SiO2/4H-SiC(11-20) interface with one nearby C atom replaced by Si, 4-fold Si-coordinated site in 4H-SiC, 2.0 Å away from interface 1 by HSE (remark: one site in one model; this method missed its lab check) -> isotropic HFCC (29Si) of the atom with the largest spin population, charge state +1 -202.0 MHz
near-interface O vacancy with incorporated H in the Si4O5N2/Si(001) stack, 0.6 Å from interface 2 on the Si side by HSE (remark: one site in one model; this method missed its lab check) -> isotropic HFCC (29Si) of the atom with the largest spin population, charge state 0 -229.0 MHz